Calculated properties

Task: estimate the r2SCAN+D3(BJ) result for a substitutional Se impurity at the S site (site 1 of 4) in trigonal SnPtS4 [P-3m1] (1/24 substitution).
Answer: substitution energy 0.30 eV